First-principles data

Task: estimate the RPBE result for iron at a substitutional site in Ag (space group Fm-3m, #225).
Answer: local magnetic moment of the Fe defect atom along the cell's 3.13 μB

Q: What does DFT-PBEsol give for an iron atom occupying a nickel lattice site in NiAl (space group Pm-3m, #221) (remark: it's magnetic in only some functionals)?
A: The local magnetic moment of the Fe defect atom along the cell's is 0.00 μB.

Q: What does DFT-PBEsol give for an iron atom occupying a copper lattice site in CuAl2 (space group I4/mcm, #140) (remark: it's magnetic in only some functionals)?
A: The local magnetic moment of the Fe defect atom along the cell's is 0.00 μB.

Q: What does RPBE give for iron at a substitutional site in Ta (space group Im-3m, #229) (remark: it's magnetic in only some functionals)?
A: The local magnetic moment of the Fe defect atom along the cell's is 0.00 μB.

Q: What does DFT-PBEsol give for iron at a substitutional site in Al (space group Fm-3m, #225) (remark: it's magnetic in only some functionals)?
A: The local magnetic moment of the Fe defect atom along the cell's is 1.12 μB.